First-principles data

Compound; Symmetry; System; Method; Result; experiment
Ag1 Cu1 In2 Se2 Te2; No. 5; at 300 K; r2SCAN+rVV10; "lattice thermal conductivity 2.1 W/(m K); isotopically pure lattice thermal conductivity 2.1 W/(m K); lattice thermal conductivity in 100 nm grains 1.2 W/(m K); lattice thermal diffusivity 1.5 mm²/s; isochoric heat capacity 1.40 MJ/(m³ K); heat capacity weighted anharmonic linewidth percent of frequency 3.6"; -
ZnSe (zinc selenide); No. 160; -; DFT-r2SCAN; calculated least direct gap 1.90 eV; ZnSe (zincblende, F-43m): band gap = 2.67 eV